Relaxed structures from a DFT study of a neutral Pb atom on Si's site in clean Si(001)-2×1, with its top layer of Ge

They can include metastable forms and reference structures, such as a clean host or a free molecule. Learned potentials proposed many of the starting structures, and made any amorphous part.

A slab (Ge16H32PbSi207), relaxed in r2SCAN+rVV10 with the first 64 atoms held:
256
Lattice="15.3748 0 0 0 15.3748 0 0 0 32.5" pbc="T T F"
H 1.133 1.922 6
H 2.711 1.922 6
H 4.977 1.922 6
H 6.554 1.922 6
H 8.82 1.922 6
H 10.398 1.922 6
H 12.664 1.922 6
H 14.242 1.922 6
H 1.133 5.766 6
H 2.711 5.766 6
H 4.977 5.766 6
H 6.554 5.766 6
H 8.82 5.766 6
H 10.398 5.766 6
H 12.664 5.766 6
H 14.242 5.766 6
H 1.133 9.609 6
H 2.711 9.609 6
H 4.977 9.609 6
H 6.554 9.609 6
H 8.82 9.609 6
H 10.398 9.609 6
H 12.664 9.609 6
H 14.242 9.609 6
H 1.133 13.453 6
H 2.711 13.453 6
H 4.977 13.453 6
H 6.554 13.453 6
H 8.82 13.453 6
H 10.398 13.453 6
H 12.664 13.453 6
H 14.242 13.453 6
Si 0 1.922 6.968
Si 3.844 1.922 6.968
Si 7.687 1.922 6.968
Si 11.531 1.922 6.968
Si 0 5.766 6.968
Si 3.844 5.766 6.968
Si 7.687 5.766 6.968
Si 11.531 5.766 6.968
Si 0 9.609 6.968
Si 3.844 9.609 6.968
Si 7.687 9.609 6.968
Si 11.531 9.609 6.968
Si 0 13.453 6.968
Si 3.844 13.453 6.968
Si 7.687 13.453 6.968
Si 11.531 13.453 6.968
Si 0 0 8.327
Si 3.844 0 8.327
Si 7.687 0 8.327
Si 11.531 0 8.327
Si 0 3.844 8.327
Si 3.844 3.844 8.327
Si 7.687 3.844 8.327
Si 11.531 3.844 8.327
Si 0 7.687 8.327
Si 3.844 7.687 8.327
Si 7.687 7.687 8.327
Si 11.531 7.687 8.327
Si 0 11.531 8.327
Si 3.844 11.531 8.327
Si 7.687 11.531 8.327
Si 11.531 11.531 8.327
Si 1.921 0.002 9.68
Si 5.765 0 9.688
Si 9.609 0 9.681
Si 13.453 0 9.688
Si 1.922 3.844 9.681
Si 5.766 3.844 9.687
Si 9.609 3.844 9.682
Si 13.453 3.844 9.687
Si 1.922 7.687 9.681
Si 5.765 7.687 9.687
Si 9.609 7.687 9.682
Si 13.453 7.687 9.687
Si 1.922 11.529 9.68
Si 5.766 11.531 9.688
Si 9.609 11.531 9.681
Si 13.453 11.531 9.688
Si 1.922 1.924 11.036
Si 5.765 1.922 11.048
Si 9.609 1.922 11.038
Si 13.454 1.922 11.048
Si 1.922 5.766 11.037
Si 5.765 5.765 11.049
Si 9.609 5.766 11.038
Si 13.453 5.766 11.049
Si 1.922 9.607 11.036
Si 5.765 9.609 11.049
Si 9.609 9.609 11.038
Si 13.453 9.609 11.048
Si 1.922 13.453 11.031
Si 5.765 13.453 11.049
Si 9.609 13.453 11.036
Si 13.454 13.453 11.049
Si 0.007 1.923 12.402
Si 3.836 1.924 12.401
Si 7.693 1.922 12.402
Si 11.525 1.922 12.402
Si 0.007 5.765 12.402
Si 3.836 5.766 12.402
Si 7.693 5.765 12.402
Si 11.525 5.766 12.402
Si 0.008 9.607 12.401
Si 3.836 9.608 12.402
Si 7.693 9.609 12.402
Si 11.525 9.609 12.402
Si 0.011 13.451 12.398
Si 3.833 13.454 12.398
Si 7.694 13.453 12.401
Si 11.524 13.453 12.401
Si 3.833 0.001 13.757
Si 7.701 0 13.76
Si 11.526 0 13.76
Si 0.008 3.845 13.763
Si 3.83 3.845 13.762
Si 7.693 3.844 13.762
Si 11.519 3.844 13.761
Si 0.014 7.686 13.762
Si 3.836 7.686 13.763
Si 7.7 7.687 13.761
Si 11.525 7.687 13.762
Si 0.011 11.53 13.757
Si 3.823 11.533 13.756
Si 7.693 11.531 13.76
Si 11.518 11.531 13.76
Si 0.02 15.373 13.756
Si 1.927 0.003 15.145
Si 5.765 0 15.092
Si 9.614 0.001 15.14
Si 1.918 3.844 15.145
Si 5.76 3.845 15.101
Si 9.606 3.842 15.141
Si 13.45 3.843 15.1
Si 1.925 7.687 15.145
Si 5.769 7.688 15.1
Si 9.613 7.689 15.141
Si 13.458 7.686 15.101
Si 1.917 11.528 15.145
Si 5.753 11.54 15.089
Si 9.604 11.53 15.14
Si 13.453 11.531 15.092
Si 13.465 15.366 15.089
Si 5.762 1.918 16.444
Si 13.468 1.911 16.436
Si 5.751 9.62 16.436
Si 13.457 9.613 16.444
Si 13.459 13.448 16.445
Si 5.759 13.458 16.445
Si 1.925 1.926 16.518
Si 9.613 1.922 16.511
Si 1.922 5.766 16.514
Si 5.765 5.767 16.455
Si 9.609 5.766 16.507
Si 13.453 5.764 16.455
Si 1.918 9.605 16.518
Si 9.606 9.609 16.511
Si 1.922 13.453 16.508
Si 9.609 13.453 16.506
Si 3.881 1.93 17.847
Si 7.651 1.915 17.832
Si 11.582 1.904 17.82
Si 15.345 1.918 17.845
Si 3.874 5.77 17.846
Si 7.662 5.768 17.841
Si 11.557 5.763 17.841
Si 15.344 5.761 17.846
Si 3.874 9.613 17.845
Si 7.637 9.627 17.821
Si 11.567 9.616 17.832
Si 15.338 9.601 17.847
Si 11.567 13.444 17.828
Si 15.347 13.449 17.84
Si 3.872 13.457 17.84
Si 7.651 13.461 17.828
Si 3.874 0.005 19.2
Si 7.627 -0.001 19.201
Si 7.652 3.837 19.191
Si 11.639 3.825 19.176
Si 15.348 3.84 19.208
Si 3.925 3.855 19.211
Si 3.871 7.691 19.208
Si 7.579 7.706 19.176
Si 11.566 7.694 19.191
Si 15.294 7.676 19.211
Si 3.907 11.537 19.203
Si 7.648 11.544 19.187
Si 11.591 11.533 19.201
Si 15.345 11.527 19.2
Si 11.571 15.361 19.188
Si 15.311 15.369 19.203
Si 9.661 3.663 20.367
Si 9.558 7.868 20.368
Si 1.902 0.002 20.466
Si 1.951 3.839 20.462
Si 1.893 7.693 20.462
Si 1.942 11.53 20.466
Si 9.614 11.568 20.452
Si 9.604 15.338 20.452
Si 5.744 0.006 20.648
Si 13.474 11.525 20.648
Si 13.483 3.838 20.675
Si 5.805 3.859 20.677
Si 5.736 7.692 20.675
Si 13.414 7.672 20.677
Si 5.789 11.543 20.65
Si 13.429 15.363 20.65
Si 9.617 1.848 21.796
Si 1.926 1.922 21.812
Si 1.922 5.766 21.788
Si 1.917 9.61 21.812
Si 9.601 9.682 21.795
Si 1.922 13.453 21.804
Si 9.609 13.453 21.816
Pb 9.61 5.765 21.906
Si 5.772 1.926 22.043
Si 13.451 1.906 22.048
Si 5.768 9.625 22.048
Si 13.447 9.605 22.043
Si 13.449 13.442 22.045
Si 5.769 13.464 22.045
Si 5.744 5.777 22.095
Si 13.474 5.754 22.095
Si 0.079 1.786 23.312
Si 7.79 1.862 23.269
Si 11.446 2.01 23.307
Si 3.774 2.055 23.313
Si 3.73 5.639 23.303
Si 0.113 5.891 23.302
Si 0.07 9.475 23.313
Si 7.773 9.521 23.306
Si 3.765 9.744 23.312
Si 11.429 9.669 23.269
Si 3.766 13.33 23.304
Si 11.455 13.277 23.319
Si 0.078 13.575 23.304
Si 7.763 13.63 23.319
Si 11.684 5.587 23.645
Si 7.534 5.944 23.645
Ge 2.908 0.005 24.119
Ge 0.949 3.833 24.123
Ge 2.894 7.697 24.123
Ge 0.936 11.525 24.119
Ge 8.631 11.575 24.113
Ge 10.588 15.331 24.113
Ge 8.553 3.919 24.209
Ge 10.666 7.612 24.21
Ge 8.213 0.065 24.911
Ge 3.323 3.847 24.924
Ge 0.521 7.683 24.924
Ge 3.315 11.538 24.919
Ge 11.006 11.466 24.911
Ge 0.529 15.367 24.919
Ge 10.968 3.709 25.029
Ge 8.251 7.823 25.028

A slab (Ge16H32PbSi207), relaxed in r2SCAN+rVV10 with the first 64 atoms held:
256
Lattice="15.3748 0 0 0 15.3748 0 0 0 32.5" pbc="T T F"
H 1.133 1.922 6
H 2.711 1.922 6
H 4.977 1.922 6
H 6.554 1.922 6
H 8.82 1.922 6
H 10.398 1.922 6
H 12.664 1.922 6
H 14.242 1.922 6
H 1.133 5.766 6
H 2.711 5.766 6
H 4.977 5.766 6
H 6.554 5.766 6
H 8.82 5.766 6
H 10.398 5.766 6
H 12.664 5.766 6
H 14.242 5.766 6
H 1.133 9.609 6
H 2.711 9.609 6
H 4.977 9.609 6
H 6.554 9.609 6
H 8.82 9.609 6
H 10.398 9.609 6
H 12.664 9.609 6
H 14.242 9.609 6
H 1.133 13.453 6
H 2.711 13.453 6
H 4.977 13.453 6
H 6.554 13.453 6
H 8.82 13.453 6
H 10.398 13.453 6
H 12.664 13.453 6
H 14.242 13.453 6
Si 0 1.922 6.968
Si 3.844 1.922 6.968
Si 7.687 1.922 6.968
Si 11.531 1.922 6.968
Si 0 5.766 6.968
Si 3.844 5.766 6.968
Si 7.687 5.766 6.968
Si 11.531 5.766 6.968
Si 0 9.609 6.968
Si 3.844 9.609 6.968
Si 7.687 9.609 6.968
Si 11.531 9.609 6.968
Si 0 13.453 6.968
Si 3.844 13.453 6.968
Si 7.687 13.453 6.968
Si 11.531 13.453 6.968
Si 0 0 8.327
Si 3.844 0 8.327
Si 7.687 0 8.327
Si 11.531 0 8.327
Si 0 3.844 8.327
Si 3.844 3.844 8.327
Si 7.687 3.844 8.327
Si 11.531 3.844 8.327
Si 0 7.687 8.327
Si 3.844 7.687 8.327
Si 7.687 7.687 8.327
Si 11.531 7.687 8.327
Si 0 11.531 8.327
Si 3.844 11.531 8.327
Si 7.687 11.531 8.327
Si 11.531 11.531 8.327
Si 1.923 0 9.682
Si 5.766 0 9.686
Si 9.609 0 9.682
Si 13.453 0 9.681
Si 1.922 3.843 9.683
Si 5.765 3.843 9.688
Si 9.609 3.843 9.682
Si 13.453 3.843 9.687
Si 1.922 7.687 9.682
Si 5.766 7.687 9.687
Si 9.609 7.687 9.682
Si 13.453 7.687 9.686
Si 1.922 11.532 9.683
Si 5.765 11.532 9.688
Si 9.609 11.532 9.682
Si 13.453 11.532 9.687
Si 1.922 1.921 11.039
Si 5.766 1.92 11.048
Si 9.609 1.921 11.039
Si 13.453 1.917 11.042
Si 1.922 5.765 11.039
Si 5.766 5.765 11.048
Si 9.609 5.765 11.039
Si 13.453 5.766 11.047
Si 1.922 9.61 11.039
Si 5.765 9.609 11.048
Si 9.609 9.61 11.039
Si 13.453 9.609 11.047
Si 1.922 13.454 11.039
Si 5.766 13.454 11.048
Si 9.608 13.454 11.039
Si 13.453 13.458 11.042
Si 0.003 1.916 12.398
Si 3.839 1.921 12.403
Si 7.692 1.92 12.403
Si 11.529 1.916 12.397
Si 0.005 5.765 12.402
Si 3.838 5.765 12.403
Si 7.693 5.765 12.403
Si 11.526 5.765 12.402
Si 0.005 9.609 12.402
Si 3.838 9.61 12.403
Si 7.693 9.609 12.403
Si 11.526 9.61 12.401
Si 0.003 13.459 12.398
Si 3.839 13.455 12.403
Si 7.692 13.455 12.404
Si 11.528 13.459 12.397
Si 0.006 0 13.767
Si 3.832 0 13.766
Si 7.691 0 13.767
Si 11.517 0 13.766
Si 0.006 3.836 13.752
Si 3.839 3.843 13.761
Si 7.699 3.842 13.761
Si 11.533 3.837 13.752
Si 0.005 7.687 13.762
Si 3.83 7.688 13.762
Si 7.694 7.687 13.762
Si 11.52 7.688 13.761
Si 0.006 11.538 13.752
Si 3.839 11.533 13.761
Si 7.699 11.532 13.761
Si 11.533 11.539 13.752
Si 1.92 0 15.147
Si 5.761 0 15.111
Si 9.602 0 15.147
Si 13.448 0 15.106
Si 1.917 3.831 15.125
Si 5.77 3.844 15.105
Si 9.623 3.83 15.124
Si 13.458 3.843 15.102
Si 1.917 7.687 15.14
Si 5.761 7.687 15.102
Si 9.606 7.687 15.139
Si 13.448 7.687 15.105
Si 1.916 11.543 15.125
Si 5.77 11.531 15.106
Si 9.623 11.544 15.124
Si 13.457 11.532 15.102
Si 1.925 1.924 16.513
Si 5.765 1.925 16.463
Si 9.605 1.924 16.513
Si 13.452 1.923 16.457
Si 1.907 5.747 16.487
Si 9.625 5.746 16.485
Si 5.766 5.768 16.455
Si 13.453 5.764 16.456
Si 1.907 9.628 16.486
Si 5.766 9.607 16.456
Si 9.625 9.628 16.485
Si 13.453 9.61 16.456
Si 1.925 13.451 16.513
Si 5.765 13.45 16.462
Si 9.605 13.451 16.513
Si 13.452 13.452 16.457
Si 11.556 1.923 17.842
Si 15.348 1.926 17.842
Si 3.849 5.741 17.815
Si 7.683 5.739 17.811
Si 11.559 5.766 17.843
Si 15.347 5.765 17.842
Si 3.849 9.633 17.815
Si 7.684 9.636 17.812
Si 11.559 9.608 17.843
Si 15.347 9.61 17.842
Si 15.348 13.45 17.842
Si 11.556 13.451 17.842
Si 3.874 1.924 17.855
Si 7.655 1.927 17.854
Si 7.655 13.448 17.854
Si 3.874 13.45 17.854
Si 3.763 7.687 19.099
Si 7.825 7.687 19.085
Si 3.912 0 19.215
Si 7.656 0 19.211
Si 11.59 0 19.197
Si 15.353 0 19.194
Si 3.868 3.848 19.219
Si 7.62 3.848 19.221
Si 11.554 3.846 19.203
Si 15.309 3.846 19.205
Si 11.617 7.687 19.21
Si 15.335 7.688 19.205
Si 3.869 11.527 19.219
Si 7.621 11.527 19.221
Si 11.554 11.529 19.203
Si 15.309 11.529 19.205
Si 1.943 0.001 20.472
Si 9.63 -0.001 20.47
Si 1.895 3.846 20.479
Si 9.587 3.844 20.479
Si 1.91 7.688 20.482
Si 9.673 7.686 20.485
Si 1.895 11.532 20.478
Si 9.587 11.53 20.479
Si 13.479 0 20.631
Si 13.425 3.845 20.649
Si 13.425 11.529 20.649
Si 5.791 0 20.674
Si 5.738 3.808 20.682
Pb 5.809 7.688 20.72
Si 13.483 7.688 20.651
Si 5.738 11.566 20.682
Si 1.916 1.922 21.815
Si 9.608 1.919 21.814
Si 1.937 5.763 21.828
Si 9.604 5.759 21.831
Si 1.937 9.614 21.827
Si 9.604 9.614 21.83
Si 1.916 13.455 21.815
Si 9.608 13.454 21.815
Si 13.45 1.914 22.025
Si 13.457 5.767 22.042
Si 13.457 9.608 22.042
Si 13.45 13.46 22.025
Si 5.764 1.903 22.071
Si 5.764 13.472 22.072
Si 5.765 5.575 22.241
Si 5.765 9.8 22.241
Si 3.748 1.797 23.331
Si 11.462 1.785 23.299
Si 0.06 2.041 23.303
Si 7.776 2.052 23.333
Si 0.076 5.633 23.317
Si 11.463 5.893 23.317
Si 11.462 9.484 23.315
Si 0.077 9.738 23.316
Si 0.059 13.33 23.303
Si 7.776 13.322 23.333
Si 3.748 13.577 23.33
Si 11.463 13.592 23.299
Si 7.809 5.589 23.404
Si 3.736 5.85 23.395
Si 3.737 9.524 23.396
Si 7.81 9.784 23.403
Ge 8.645 0 24.127
Ge 10.635 3.832 24.138
Ge 0.928 7.685 24.141
Ge 10.636 11.546 24.138
Ge 0.925 15.373 24.126
Ge 2.833 3.813 24.188
Ge 8.628 7.687 24.159
Ge 2.833 11.561 24.187
Ge 3.299 -0.001 24.933
Ge 11.025 0.001 24.92
Ge 0.447 3.823 24.931
Ge 11.016 7.689 24.92
Ge 0.448 11.548 24.931
Ge 8.289 3.8 24.986
Ge 3.301 7.687 24.964
Ge 8.289 11.573 24.986

A slab (Ge16H32PbSi207), relaxed in r2SCAN+rVV10 with the first 64 atoms held:
256
Lattice="15.3748 0 0 0 15.3748 0 0 0 32.5" pbc="T T F"
H 1.133 1.922 6
H 2.711 1.922 6
H 4.977 1.922 6
H 6.554 1.922 6
H 8.82 1.922 6
H 10.398 1.922 6
H 12.664 1.922 6
H 14.242 1.922 6
H 1.133 5.766 6
H 2.711 5.766 6
H 4.977 5.766 6
H 6.554 5.766 6
H 8.82 5.766 6
H 10.398 5.766 6
H 12.664 5.766 6
H 14.242 5.766 6
H 1.133 9.609 6
H 2.711 9.609 6
H 4.977 9.609 6
H 6.554 9.609 6
H 8.82 9.609 6
H 10.398 9.609 6
H 12.664 9.609 6
H 14.242 9.609 6
H 1.133 13.453 6
H 2.711 13.453 6
H 4.977 13.453 6
H 6.554 13.453 6
H 8.82 13.453 6
H 10.398 13.453 6
H 12.664 13.453 6
H 14.242 13.453 6
Si 0 1.922 6.968
Si 3.844 1.922 6.968
Si 7.687 1.922 6.968
Si 11.531 1.922 6.968
Si 0 5.766 6.968
Si 3.844 5.766 6.968
Si 7.687 5.766 6.968
Si 11.531 5.766 6.968
Si 0 9.609 6.968
Si 3.844 9.609 6.968
Si 7.687 9.609 6.968
Si 11.531 9.609 6.968
Si 0 13.453 6.968
Si 3.844 13.453 6.968
Si 7.687 13.453 6.968
Si 11.531 13.453 6.968
Si 0 0 8.327
Si 3.844 0 8.327
Si 7.687 0 8.327
Si 11.531 0 8.327
Si 0 3.844 8.327
Si 3.844 3.844 8.327
Si 7.687 3.844 8.327
Si 11.531 3.844 8.327
Si 0 7.687 8.327
Si 3.844 7.687 8.327
Si 7.687 7.687 8.327
Si 11.531 7.687 8.327
Si 0 11.531 8.327
Si 3.844 11.531 8.327
Si 7.687 11.531 8.327
Si 11.531 11.531 8.327
Si 1.922 0 9.682
Si 5.765 0 9.686
Si 9.609 0 9.682
Si 13.453 0 9.681
Si 1.922 3.843 9.682
Si 5.766 3.843 9.688
Si 9.609 3.843 9.683
Si 13.453 3.843 9.687
Si 1.922 7.687 9.682
Si 5.765 7.687 9.687
Si 9.609 7.687 9.682
Si 13.453 7.687 9.686
Si 1.922 11.532 9.682
Si 5.766 11.531 9.688
Si 9.609 11.532 9.683
Si 13.453 11.532 9.687
Si 1.923 1.921 11.039
Si 5.766 1.92 11.048
Si 9.609 1.921 11.039
Si 13.453 1.917 11.042
Si 1.922 5.765 11.039
Si 5.766 5.765 11.048
Si 9.609 5.765 11.039
Si 13.453 5.766 11.047
Si 1.922 9.61 11.039
Si 5.766 9.609 11.048
Si 9.609 9.61 11.039
Si 13.453 9.609 11.047
Si 1.923 13.454 11.039
Si 5.766 13.454 11.048
Si 9.609 13.454 11.039
Si 13.453 13.458 11.042
Si 0.003 1.915 12.397
Si 3.839 1.92 12.403
Si 7.692 1.92 12.403
Si 11.528 1.916 12.398
Si 0.005 5.764 12.402
Si 3.838 5.765 12.403
Si 7.693 5.765 12.403
Si 11.526 5.766 12.402
Si 0.005 9.61 12.401
Si 3.838 9.61 12.403
Si 7.693 9.61 12.403
Si 11.526 9.61 12.402
Si 0.002 13.458 12.397
Si 3.839 13.455 12.403
Si 7.692 13.454 12.403
Si 11.528 13.459 12.398
Si 0.014 0 13.766
Si 3.84 0 13.767
Si 7.699 0 13.766
Si 11.525 0 13.766
Si 3.832 3.843 13.761
Si 7.692 3.842 13.761
Si 11.525 3.837 13.752
Si 15.373 3.836 13.752
Si 0.011 7.687 13.761
Si 3.837 7.688 13.762
Si 7.701 7.687 13.761
Si 11.526 7.688 13.762
Si 3.832 11.533 13.761
Si 7.692 11.532 13.761
Si 11.525 11.538 13.752
Si 15.373 11.538 13.752
Si 1.929 0 15.147
Si 5.77 0 15.111
Si 9.611 0 15.147
Si 13.458 0 15.106
Si 1.908 3.83 15.124
Si 5.761 3.844 15.105
Si 9.615 3.831 15.125
Si 13.448 3.843 15.102
Si 1.925 7.687 15.139
Si 5.77 7.688 15.101
Si 9.614 7.687 15.14
Si 13.458 7.687 15.105
Si 1.908 11.544 15.124
Si 5.761 11.531 15.105
Si 9.615 11.543 15.125
Si 13.448 11.532 15.102
Si 1.926 1.924 16.513
Si 5.766 1.924 16.462
Si 9.606 1.924 16.513
Si 13.454 1.923 16.457
Si 1.906 5.746 16.485
Si 9.624 5.747 16.486
Si 5.765 5.768 16.455
Si 13.453 5.765 16.456
Si 1.906 9.628 16.485
Si 5.766 9.607 16.455
Si 9.624 9.628 16.487
Si 13.453 9.61 16.456
Si 1.926 13.451 16.513
Si 5.766 13.451 16.462
Si 9.606 13.451 16.513
Si 13.454 13.452 16.457
Si 11.558 1.925 17.842
Si 15.349 1.924 17.842
Si 3.847 5.738 17.811
Si 7.682 5.742 17.814
Si 11.559 5.764 17.842
Si 15.347 5.767 17.843
Si 3.848 9.636 17.812
Si 7.682 9.633 17.815
Si 11.559 9.61 17.842
Si 15.347 9.608 17.843
Si 11.558 13.449 17.842
Si 15.349 13.451 17.842
Si 3.876 1.926 17.854
Si 7.657 1.925 17.855
Si 3.876 13.448 17.854
Si 7.657 13.45 17.854
Si 3.706 7.687 19.085
Si 7.768 7.687 19.099
Si 3.875 0 19.211
Si 7.619 0 19.215
Si 11.553 0 19.194
Si 15.316 0 19.197
Si 3.911 3.848 19.221
Si 7.662 3.848 19.219
Si 11.597 3.846 19.205
Si 15.352 3.846 19.203
Si 11.571 7.687 19.206
Si 15.289 7.687 19.211
Si 3.911 11.527 19.221
Si 7.663 11.528 19.219
Si 11.597 11.529 19.205
Si 15.352 11.529 19.203
Si 1.901 0.001 20.471
Si 9.588 0 20.472
Si 1.944 3.845 20.479
Si 9.636 3.845 20.478
Si 1.858 7.688 20.486
Si 9.621 7.687 20.482
Si 1.944 11.532 20.479
Si 9.636 11.53 20.478
Si 13.427 -0.001 20.631
Si 13.48 3.845 20.649
Si 13.48 11.529 20.649
Si 5.74 0 20.674
Si 5.793 3.809 20.682
Pb 5.722 7.687 20.72
Si 13.423 7.686 20.651
Si 5.793 11.567 20.682
Si 1.923 1.921 21.815
Si 9.615 1.921 21.814
Si 1.928 5.76 21.83
Si 9.594 5.762 21.828
Si 1.927 9.617 21.83
Si 9.594 9.613 21.826
Si 1.924 13.456 21.815
Si 9.615 13.454 21.816
Si 13.456 1.914 22.025
Si 13.449 5.766 22.042
Si 13.449 9.607 22.042
Si 13.456 13.46 22.025
Si 5.767 1.903 22.071
Si 5.767 13.472 22.072
Si 5.766 5.575 22.241
Si 5.765 9.8 22.241
Si 0.068 1.783 23.299
Si 7.783 1.799 23.329
Si 11.471 2.041 23.301
Si 3.755 2.051 23.332
Si 11.455 5.633 23.318
Si 0.069 5.89 23.316
Si 0.069 9.482 23.316
Si 11.454 9.738 23.316
Si 3.755 13.321 23.334
Si 11.472 13.33 23.304
Si 0.069 13.589 23.299
Si 7.783 13.578 23.331
Si 3.722 5.589 23.404
Si 7.794 5.852 23.396
Si 7.795 9.525 23.394
Si 3.721 9.784 23.403
Ge 2.887 -0.001 24.126
Ge 0.896 3.829 24.14
Ge 10.602 7.686 24.14
Ge 0.896 11.543 24.139
Ge 10.605 15.373 24.124
Ge 8.697 3.815 24.188
Ge 2.903 7.686 24.159
Ge 8.698 11.562 24.189
Ge 0.508 -0.002 24.92
Ge 8.232 0.002 24.932
Ge 11.083 3.823 24.931
Ge 0.516 7.686 24.919
Ge 11.085 11.547 24.931
Ge 3.243 3.799 24.987
Ge 8.231 7.689 24.964
Ge 3.243 11.573 24.988
